Simulation summary

DFT-r2SCAN gives the (1 0 0) facet of orthorhombic Cd2OSe [No. 36] (film thickness 3.7 Å) a CBM depth below vacuum of 3.90 eV.

DFT-HSE06 gives the (0001) facet of hexagonal beryllium monoxide [No. 176] (film thickness 6.9 Å) a CBM depth below vacuum of 1.15 eV. In the lab, BeO (P63mc) shows an electron affinity of 1.5 eV.